Computed values

According to DFT-r2SCAN, monoclinic C3 Cu3 Mo4 Sc2 (C2/c, No. 15) has a Sc 3d electron count per atom (filled states) of 1.8, an occupied Sc 3d band centre relative to EF of -2.46 eV, a Mo 4d electron count per atom (filled states) of 5.2, an occupied Mo 4d band centre relative to EF of -3.28 eV, a Cu 3d electron count per atom (filled states) of 9.7 and an occupied Cu 3d band centre relative to EF of -2.97 eV.
At the DFT-r2SCAN level, monoclinic Ge1 Os1 Si1 Y1 (P2₁/m, No. 11) shows a Ge 4p electron count per atom (filled states) of 2.9, an occupied Ge 4p band centre relative to EF of -3.38 eV, a Si 3p electron count per atom (filled states) of 2.7 and an occupied Si 3p band centre relative to EF of -4.60 eV.
At the r2SCAN+U level, rhombohedral Ba6 Ni5 O15 (R32, No. 155) shows a Ba 5p electron count per atom (filled states) of 5.9, an occupied Ba 5p band center relative to the valence band maximum of -10.96 eV, a Ni 3d electron count per atom (filled states) of 8.0, an occupied Ni 3d band center relative to the valence band maximum of -3.74 eV, an O 2p electron count per atom (filled states) of 5.1 and an occupied O 2p band center relative to the valence band maximum of -2.47 eV.
At the r2SCAN+U level, triclinic Co2 O24 P6 Sb1 Ti3 (P1, No. 1) shows a Co 3d electron count per atom (filled states) of 7.1, an occupied Co 3d band center relative to the valence band maximum of -4.83 eV, a Ti 3d electron count per atom (filled states) of 1.9, an occupied Ti 3d band center relative to the valence band maximum of -5.61 eV, a Sb 5s electron count per atom (filled states) of 1.8 and an occupied Sb 5s band center relative to the valence band maximum of -6.96 eV.
At the DFT-r2SCAN level, orthorhombic Fe5 Ga3 Ge2 (Cmcm, No. 63) shows a Fe 3d electron count per atom (filled states) of 6.8, an occupied Fe 3d band centre relative to EF of -2.75 eV, a Ga 4s electron count per atom (filled states) of 1.2, an occupied Ga 4s band centre relative to EF of -6.91 eV, a Ga 4p electron count per atom (filled states) of 2.3 and an occupied Ga 4p band centre relative to EF of -3.95 eV.
According to DFT-r2SCAN, hexagonal Ga1 Sn3 Ti5 (P6₃/mcm, No. 193) has a Sn 5s electron count per atom (filled states) of 1.4, an occupied Sn 5s band centre relative to EF of -7.87 eV, a Sn 5p electron count per atom (filled states) of 3.1 and an occupied Sn 5p band centre relative to EF of -2.87 eV.
At the r2SCAN+rVV10 level, rhombohedral La2 Pt1 S1 (R3̄m, No. 166) shows a La 5d electron count per atom (filled states) of 2.0, an occupied La 5d band centre relative to EF of -3.06 eV, a La 4f electron count per atom (filled states) of 0.2, an occupied La 4f band centre relative to EF of -2.79 eV, a Pt 5d electron count per atom (filled states) of 8.9 and an occupied Pt 5d band centre relative to EF of -3.76 eV.
According to DFT-r2SCAN, Sc2AgSn3 (C2/c) has a Sc 3d electron count per atom (filled states) of 1.9, an occupied Sc 3d band centre relative to EF of -1.64 eV, an Ag 4d electron count per atom (filled states) of 9.8, an occupied Ag 4d band centre relative to EF of -5.09 eV, a Sn 5s electron count per atom (filled states) of 1.5 and an occupied Sn 5s band centre relative to EF of -7.37 eV.
According to DFT-r2SCAN, tetragonal Cu3 Mg1 Sn4 Sr2 (P4̄m2, No. 115) has a Cu 3d electron count per atom (filled states) of 9.8, an occupied Cu 3d band centre relative to EF of -3.03 eV, a Sn 5s electron count per atom (filled states) of 1.6, an occupied Sn 5s band centre relative to EF of -7.29 eV, a Sn 5p electron count per atom (filled states) of 3.5 and an occupied Sn 5p band centre relative to EF of -2.38 eV.
According to r2SCAN+rVV10, NbPd3Se4 (P-43m) has a Pd 4d electron count per atom (filled states) of 9.1, an occupied Pd 4d band centre relative to EF of -3.01 eV, a Nb 4d electron count per atom (filled states) of 4.3, an occupied Nb 4d band centre relative to EF of -3.05 eV, a Se 4p electron count per atom (filled states) of 4.3 and an occupied Se 4p band centre relative to EF of -3.81 eV.
At the r2SCAN+rVV10 level, monoclinic Ga1 In1 Te3 (P2₁/c, No. 14) shows an In 5s electron count per atom (filled states) of 1.1, an occupied In 5s band center relative to the valence band maximum of -5.71 eV, an In 5p electron count per atom (filled states) of 1.7, a Ga 4s electron count per atom (filled states) of 1.2, an occupied Ga 4s band center relative to the valence band maximum of -6.82 eV and a Ga 4p electron count per atom (filled states) of 1.9.
According to DFT-r2SCAN, tetragonal Ba1 In6 Pd4 (I4̄2m, No. 121) has a Ba 5p electron count per atom (filled states) of 5.9, an occupied Ba 5p band centre relative to EF of -13.54 eV, a Pd 4d electron count per atom (filled states) of 9.3, an occupied Pd 4d band centre relative to EF of -3.15 eV, an In 5s electron count per atom (filled states) of 1.3 and an occupied In 5s band centre relative to EF of -5.28 eV.
At the DFT-r2SCAN level, orthorhombic ordered Rb₀.₅Li₀.₅BH₄ (Cmc2₁, No. 36) shows a Rb 4p electron count per atom (filled states) of 6.0, an occupied Rb 4p band center relative to the valence band maximum of -8.25 eV, a B 2p electron count per atom (filled states) of 2.9, an occupied B 2p band center relative to the valence band maximum of -0.78 eV, a H 1s electron count per atom (filled states) of 1.0 and an occupied H 1s band center relative to the valence band maximum of -2.01 eV.
According to DFT-r2SCAN, Ta2NbAlB8 (P6/mmm) has a B 2p electron count per atom (filled states) of 2.6 and an occupied B 2p band centre relative to EF of -6.34 eV.
According to DFT-r2SCAN, Zr3Co2Sn3 (Cmcm) has a Zr 4d electron count per atom (filled states) of 3.1, an occupied Zr 4d band centre relative to EF of -2.05 eV, a Co 3d electron count per atom (filled states) of 7.9, an occupied Co 3d band centre relative to EF of -2.03 eV, a Sn 5s electron count per atom (filled states) of 1.3 and an occupied Sn 5s band centre relative to EF of -8.17 eV.
According to DFT-r2SCAN, trigonal Al2 O8 Pb1 Ti2 (P3̄, No. 147) has a Pb 6s electron count per atom (filled states) of 1.9, an occupied Pb 6s band center relative to the valence band maximum of -5.00 eV, a Pb 6p electron count per atom (filled states) of 0.8, an occupied Pb 6p band center relative to the valence band maximum of -2.86 eV, an Al 3p electron count per atom (filled states) of 0.7 and an occupied Al 3p band center relative to the valence band maximum of -3.07 eV.